{"compound": "monoclinic Na2Hf2O5", "space_group": "C2/m, no. 12", "method": "r2SCAN", "remark": "doubtful", "hole mass (harmonic mean over directions) [m_e]": 3.507}
{"compound": "rhombohedral Mg3Zn2Se2Te3", "space_group": "R3m, no. 160", "system": "biaxial ε∥ = +2%, (10-10) plane", "method": "PET-MAD-S 1.6 (machine-learned potential)", "volume [Å³ per atom]": 29.5}
{"compound": "cubic Mn2CoGe", "space_group": "F-43m, no. 216", "system": "biaxial ε∥ = -1%, (001) plane", "method": "r2SCAN", "remark": "doubtful: the run may have ended in a false, metastable or unconverged electronic or spin state", "lowest optical phonon at the zone centre (negative if imaginary) [cm⁻¹]": 154.1}
{"compound": "tetragonal InAlSb2", "space_group": "P-4m2, no. 115", "system": "biaxial ε∥ = -0.8%, (001) plane", "method": "PET-MAD-S 1.6+D3(BJ) (machine-learned potential)", "volume [Å³ per atom]": 31.4}
{"compound": "triclinic PtSe6Br2", "space_group": "P-1, no. 2", "method": "r2SCAN", "remark": "doubtful: it includes the strain energy of another functional's geometry", "formation energy [eV per atom]": -0.20}
{"compound": "tetragonal Ca2PdIn", "space_group": "P4/mmm, no. 123", "method": "OFR2", "volume [Å³ per atom]": 24.1}
{"compound": "MgYPt2", "space_group": "Fm-3m", "method": "PBEsol", "elastic constant C44 [GPa]": 36.25, "Poisson's ratio (Hill average)": 0.410, "longitudinal speed of sound in a polycrystal [km/s]": 3.653, "transverse speed of sound in a polycrystal [km/s]": 1.424, "elastic Debye temperature [K]": 182.4}
{"compound": "orthorhombic CsRb2KF4", "space_group": "Imm2, no. 44", "method": "SG4", "electron effective mass [electron masses]": 0.55}
{"compound": "tetragonal Fe3Ir4Ga", "space_group": "P4/mmm, no. 123", "method": "HISS", "magnetic moment [μB per atom]": 1.70}
{"compound": "AlBN2", "space_group": "P3m1", "system": "+0.5% biaxial strain in the (0001) plane", "method": "LDA", "calculated band gap [eV]": 4.17}
{"compound": "orthorhombic RuRh3Al4", "space_group": "Pmmm, no. 47", "method": "OFR2", "volume [Å³ per atom]": 13.1}
{"compound": "cubic Cs2TlIrCl6", "space_group": "Fm-3m, no. 225", "method": "PBEsol", "remark": "without LO-TO splitting", "highest zone-center phonon [cm⁻¹]": 334}